Simulation summary

Calculations on the gas-phase protolysis Ru(acac)3 + HI → Ru(acac)2I + Hacac (Hacac: acetylacetone (enol), acac: acetylacetonate) with transition-state theory with Eckart tunneling on PBE0-D3(BJ)//ωB97X-D3(BJ) (remark: the same calculation in ωB97M-V missed its lab check on rates) yield a log10 k at 100 °C (high-pressure limit, k in cm³ molecule⁻¹ s⁻¹) of -22.3, a log10 k at 200 °C (high-pressure limit, k in cm³ molecule⁻¹ s⁻¹) of -20.6, a log10 k at 300 °C (high-pressure limit, k in cm³ molecule⁻¹ s⁻¹) of -19.5 and a log10 k at 400 °C (high-pressure limit, k in cm³ molecule⁻¹ s⁻¹) of -18.7. With transition-state theory with Eckart tunneling on r²SCAN-D4//ωB97X-D3(BJ), we obtain for the gas-phase protolysis B(CH3)3 + CH3OH → B(CH3)2(OCH3) + CH4 (remark: the same calculation in ωB97M-V missed its lab check on rates) a log10 k at 100 °C (high-pressure limit, k in cm³ molecule⁻¹ s⁻¹) of -23.9, a log10 k at 200 °C (high-pressure limit, k in cm³ molecule⁻¹ s⁻¹) of -22.0, a log10 k at 300 °C (high-pressure limit, k in cm³ molecule⁻¹ s⁻¹) of -20.7 and a log10 k at 400 °C (high-pressure limit, k in cm³ molecule⁻¹ s⁻¹) of -19.7. Calculations on the gas-phase silylation SiF4 + SiHCl3 → SiCl3SiF3 + HF with transition-state theory with Eckart tunneling on PW6B95-D3(BJ)//ωB97X-D3(BJ) (remark: not checked against measurements) yield a log10 k at 100 °C (high-pressure limit, k in cm³ molecule⁻¹ s⁻¹) of -56.3, a log10 k at 200 °C (high-pressure limit, k in cm³ molecule⁻¹ s⁻¹) of -47.4, a log10 k at 300 °C (high-pressure limit, k in cm³ molecule⁻¹ s⁻¹) of -41.5 and a log10 k at 400 °C (high-pressure limit, k in cm³ molecule⁻¹ s⁻¹) of -37.4. With transition-state theory with Eckart tunneling on ωB97M-V//ωB97X-D3(BJ), we obtain for the gas-phase reaction Hf(CH3O)(MeCp)2(CH3) + SiH(NH2)3 → HfH(CH3O)(MeCp)(CH3) + Si(NH2)3(cyclo[C(CH3)CHCHCHCH]) (second reactant: a molecular model of a hydride on nitride; surface modeled: silicon nitride) (remark: not checked against measurements; another of the model's groups binds in the highest saddle, which may lie too low) a log10 k at 100 °C (high-pressure limit, k in cm³ molecule⁻¹ s⁻¹) of -40.0, a log10 k at 200 °C (high-pressure limit, k in cm³ molecule⁻¹ s⁻¹) of -35.2, a log10 k at 300 °C (high-pressure limit, k in cm³ molecule⁻¹ s⁻¹) of -32.0 and a log10 k at 400 °C (high-pressure limit, k in cm³ molecule⁻¹ s⁻¹) of -29.7. With transition-state theory with Eckart tunneling on PW6B95-D3(BJ)//ωB97X-D3(BJ), we obtain for the vapor-phase ligand metathesis of WCl5 with GeH4 giving WHCl4 and GeH3Cl (remark: not checked against measurements; strong spin-orbit coupling is left out) a log10 k at 100 °C (high-pressure limit, k in cm³ molecule⁻¹ s⁻¹) of -22.8, a log10 k at 200 °C (high-pressure limit, k in cm³ molecule⁻¹ s⁻¹) of -20.8, a log10 k at 300 °C (high-pressure limit, k in cm³ molecule⁻¹ s⁻¹) of -19.4 and a log10 k at 400 °C (high-pressure limit, k in cm³ molecule⁻¹ s⁻¹) of -18.4. Calculations on the abstraction Rh(EtCp)(CO)2(g) + OH(g) → Rh(cyclo[C(CHCH3)CHCHCHCH])(CO)2(g) + H2O(g) with transition-state theory with Eckart tunneling on PW6B95-D3(BJ)//ωB97X-D3(BJ) (remark: not checked against measurements; overstated, as the saddle lies below the reactants) yield a log10 k at 100 °C (high-pressure limit, k in cm³ molecule⁻¹ s⁻¹) of -9.6, a log10 k at 200 °C (high-pressure limit, k in cm³ molecule⁻¹ s⁻¹) of -10.1, a log10 k at 300 °C (high-pressure limit, k in cm³ molecule⁻¹ s⁻¹) of -10.6 and a log10 k at 400 °C (high-pressure limit, k in cm³ molecule⁻¹ s⁻¹) of -10.9. Calculations on the gas-phase oxidative addition Ir(hfac)(CO)2 + HI → IrH(hfac)I(CO)2 (hfac: hexafluoroacetylacetonate) with transition-state theory with Eckart tunneling on PBE0-D3(BJ)//ωB97X-D3(BJ) (remark: the same calculation in ωB97M-V missed its lab check on rates; may be far slower at low pressure) yield a log10 k at 100 °C (high-pressure limit, k in cm³ molecule⁻¹ s⁻¹) of -16.8, a log10 k at 200 °C (high-pressure limit, k in cm³ molecule⁻¹ s⁻¹) of -16.2, a log10 k at 300 °C (high-pressure limit, k in cm³ molecule⁻¹ s⁻¹) of -15.7 and a log10 k at 400 °C (high-pressure limit, k in cm³ molecule⁻¹ s⁻¹) of -15.4. With transition-state theory with Eckart tunneling on CCSD(T)//ωB97X-D3(BJ), we obtain for the vapor-phase ligand metathesis of SnCl4 with SiH(CH3)3 giving SnHCl3 and SiCl(CH3)3 (remark: not checked against measurements; its basis overbinds saddles with such heavy atoms, so the barrier is probably too low) a log10 k at 100 °C (high-pressure limit, k in cm³ molecule⁻¹ s⁻¹) of -31.0, a log10 k at 200 °C (high-pressure limit, k in cm³ molecule⁻¹ s⁻¹) of -27.5, a log10 k at 300 °C (high-pressure limit, k in cm³ molecule⁻¹ s⁻¹) of -25.2 and a log10 k at 400 °C (high-pressure limit, k in cm³ molecule⁻¹ s⁻¹) of -23.5. Calculations on the vapor-phase ligand metathesis of SiF4 with SiH(CH3)3 giving SiHF3 and SiF(CH3)3 with transition-state theory with Eckart tunneling on ωB97M-V//ωB97X-D3(BJ) (remark: not checked against measurements) yield a log10 k at 100 °C (high-pressure limit, k in cm³ molecule⁻¹ s⁻¹) of -33.9, a log10 k at 200 °C (high-pressure limit, k in cm³ molecule⁻¹ s⁻¹) of -29.7, a log10 k at 300 °C (high-pressure limit, k in cm³ molecule⁻¹ s⁻¹) of -26.9 and a log10 k at 400 °C (high-pressure limit, k in cm³ molecule⁻¹ s⁻¹) of -24.9. With transition-state theory with Eckart tunneling on r²SCAN-D4//ωB97X-D3(BJ), we obtain for the gas-phase reaction between RuH2(PF3)4 and atomic H yielding RuH(PF3)4 and H2 by abstraction (remark: not checked against measurements) a log10 k at 100 °C (high-pressure limit, k in cm³ molecule⁻¹ s⁻¹) of -9.0, a log10 k at 200 °C (high-pressure limit, k in cm³ molecule⁻¹ s⁻¹) of -9.2, a log10 k at 300 °C (high-pressure limit, k in cm³ molecule⁻¹ s⁻¹) of -9.3 and a log10 k at 400 °C (high-pressure limit, k in cm³ molecule⁻¹ s⁻¹) of -9.4. Calculations on Ti(CH3)Cl3 + SiCl2 → Ti(SiCl2CH3)Cl3 (insertion, gas phase) with transition-state theory with Eckart tunneling on ωB97M-V//ωB97X-D3(BJ) (remark: this method missed its lab check on rates; may be far slower at low pressure) yield a log10 k at 100 °C (high-pressure limit, k in cm³ molecule⁻¹ s⁻¹) of -14.8, a log10 k at 200 °C (high-pressure limit, k in cm³ molecule⁻¹ s⁻¹) of -14.8, a log10 k at 300 °C (high-pressure limit, k in cm³ molecule⁻¹ s⁻¹) of -14.7 and a log10 k at 400 °C (high-pressure limit, k in cm³ molecule⁻¹ s⁻¹) of -14.7. Calculations on the gas-phase ligand exchange Ti(N(CH3)2)4 + BCl3 → Ti(N(CH3)2)3Cl + BCl2N(CH3)2 with transition-state theory with Eckart tunneling on PW6B95-D3(BJ)//ωB97X-D3(BJ) (remark: not checked against measurements; in ωB97M-V at 300 °C it's limited by collisions, so only an upper bound; overstated, as the saddle lies below the reactants) yield a log10 k at 100 °C (high-pressure limit, k in cm³ molecule⁻¹ s⁻¹) of -9.6, a log10 k at 200 °C (high-pressure limit, k in cm³ molecule⁻¹ s⁻¹) of -9.5, a log10 k at 300 °C (high-pressure limit, k in cm³ molecule⁻¹ s⁻¹) of -9.5 and a log10 k at 400 °C (high-pressure limit, k in cm³ molecule⁻¹ s⁻¹) of -9.5. With transition-state theory with Eckart tunneling on PW6B95-D3(BJ)//ωB97X-D3(BJ), we obtain for the vapor-phase ligand metathesis of SiHCl2CH3 with Al(CH3)3 giving SiHCl(CH3)2 and Al(CH3)2Cl (remark: not checked against measurements) a log10 k at 100 °C (high-pressure limit, k in cm³ molecule⁻¹ s⁻¹) of -24.7, a log10 k at 200 °C (high-pressure limit, k in cm³ molecule⁻¹ s⁻¹) of -22.8, a log10 k at 300 °C (high-pressure limit, k in cm³ molecule⁻¹ s⁻¹) of -21.5 and a log10 k at 400 °C (high-pressure limit, k in cm³ molecule⁻¹ s⁻¹) of -20.5. Calculations on the vapor-phase ligand metathesis of ZrHF3 with SiH4 giving ZrH2F2 and SiH3F with transition-state theory with Eckart tunneling on r²SCAN-D4//ωB97X-D3(BJ) (remark: not checked against measurements) yield a log10 k at 100 °C (high-pressure limit, k in cm³ molecule⁻¹ s⁻¹) of -26.5, a log10 k at 200 °C (high-pressure limit, k in cm³ molecule⁻¹ s⁻¹) of -23.7, a log10 k at 300 °C (high-pressure limit, k in cm³ molecule⁻¹ s⁻¹) of -21.9 and a log10 k at 400 °C (high-pressure limit, k in cm³ molecule⁻¹ s⁻¹) of -20.5. Calculations on the addition reaction WO2Cl2 + H2S → WO(OH)(SH)Cl2 in the gas phase with transition-state theory with Eckart tunneling on CCSD(T)//ωB97X-D3(BJ) (remark: not checked against measurements; may be far slower at low pressure; its basis overbinds saddles with such heavy atoms, so the barrier is probably too low) yield a log10 k at 100 °C (high-pressure limit, k in cm³ molecule⁻¹ s⁻¹) of -23.7, a log10 k at 200 °C (high-pressure limit, k in cm³ molecule⁻¹ s⁻¹) of -21.7, a log10 k at 300 °C (high-pressure limit, k in cm³ molecule⁻¹ s⁻¹) of -20.3 and a log10 k at 400 °C (high-pressure limit, k in cm³ molecule⁻¹ s⁻¹) of -19.3. With transition-state theory with Eckart tunneling on r²SCAN-D4//ωB97X-D3(BJ), we obtain for the gas-phase abstraction MoCl4 + GeH3 → MoCl3 + GeH3Cl (remark: not checked against measurements; overstated, as the saddle lies below the reactants) a log10 k at 100 °C (high-pressure limit, k in cm³ molecule⁻¹ s⁻¹) of -12.6, a log10 k at 200 °C (high-pressure limit, k in cm³ molecule⁻¹ s⁻¹) of -12.9, a log10 k at 300 °C (high-pressure limit, k in cm³ molecule⁻¹ s⁻¹) of -13.0 and a log10 k at 400 °C (high-pressure limit, k in cm³ molecule⁻¹ s⁻¹) of -13.1.